Within r²SCAN+rVV10, Ba2CuO2Br2 [P2_1/m] (remark: the magnetic order is undecided) is found to have a largest atomic moment of 0.56 μB, a magnetisation of 0.06 T and a lead of parallel spins over the best other order of -0.1 meV per magnetic atom.

Within DFT-PBE, the uranium antimonide USb [R-3m] is found to have a largest atomic moment of 2.37 μB, a magnetisation of 0.00 T, a size of the spin polarisation at Fermi level of 0.0 % and a lead of parallel spins over the best other order of -7 meV per magnetic atom. Experiment gives USb (phase not stated) an ordered moment of 2.78 μB (for U, 78 K, neutron diffraction).

Within a learned potential, on a structure that the potential relaxed and DFT didn't, the lithium scandium molybdenum carbide LiSc2MoC2 [P-6m2] is found to have a volume by a learned potential, on a structure that it relaxed and DFT didn't of 15.05 Å³ per atom, a formation energy by a learned potential, on a structure that it relaxed and DFT didn't of -0.373 eV per atom and an energy above rivals by a learned potential, on a structure that it relaxed and DFT didn't of 84 meV per atom.

the rubidium sodium copper oxide RbNaCu2O4 [P2_1/m] was studied in r²SCAN+rVV10, where its net moment equals 0.00 μB/atom.